DFT results

[r2SCAN+rVV10] half-Heusler LiMgP (#216): V/N = 17.8 Å³ per atom
[the study of a defect (r2SCAN, against HSE06's band edges)] α-Bi2O3 (P21/c), Sn on Bi's site: defect formation energy E_f (EF at midgap, most favorable chemical potentials) = 1.14 eV